MACE-MPA-0 (machine-learned potential) predicts that a neutral native O interstitial (O_i) in Y2TaNbO8 (C2) (24-atom cell, from the pure elements) has a defect formation energy of 1.45 eV.
GGA-PBEsol predicts that a neutral As vacancy (V_As) in Ga3AsN2 (Cmc21) (36-atom cell, from the pure elements) has a defect formation energy of 3.04 eV.
r²SCAN predicts that neutral H at an interstitial site (H_i) in platinum (27-atom cell, from the pure elements) has a defect formation energy of 0.72 eV.
GGA-PBE predicts that a neutral Ga interstitial in In2GaAlN4 (I-4) (32-atom cell, from the pure elements) has a defect formation energy of 6.31 eV.
DFT-LDA gives a neutral Cu vacancy (site 3 of 3) in eta2-AlCu (C2/m) (30-atom cell, Cu-rich) (remark: doubtful: it includes the strain energy of another functional's geometry) a defect formation energy of 1.03 eV.
GGA-PBEsol gives a neutral V interstitial in ZrVSe4 (Pc) (24-atom cell, from the pure elements) a defect formation energy of -0.57 eV.
PET-OMat-S (machine-learned potential) predicts that a neutral Si vacancy (V_Si) (site 4 of 6) in Si6C5Ge (P1) (36-atom cell, from the pure elements) has a defect formation energy of 4.26 eV.
GGA-PBE gives a neutral Hf-on-Pt antisite (Hf_Pt) in HfSnPtSe6 (P3m1) (36-atom cell, from the pure elements) (remark: doubtful: it includes the strain energy of another functional's geometry) a defect formation energy of -1.81 eV.
WC predicts that a neutral In-on-Al antisite (In_Al) (site 3 of 3) in InGa2Al3As2P4 (P1) (36-atom cell, from the pure elements) (remark: doubtful: it includes the strain energy of another functional's geometry) has a defect formation energy of 0.78 eV.
PW91 gives a neutral Ga-on-Sb antisite (Ga_Sb) in gallium antimonide (32-atom cell, Ga-rich) (remark: doubtful: it includes the strain energy of another functional's geometry) a defect formation energy of 0.77 eV.
GGA-PBE gives a neutral Al vacancy (V_Al) (site 2 of 2) in InGaAl2O6 (R3) (40-atom cell, from the pure elements) (remark: doubtful: it includes the strain energy of another functional's geometry) a defect formation energy of 11.41 eV.
PET-MAD-S 1.6 (machine-learned potential) predicts that a neutral N vacancy in HfZrN2 (P-6m2) (36-atom cell, from the pure elements) has a defect formation energy of 3.85 eV.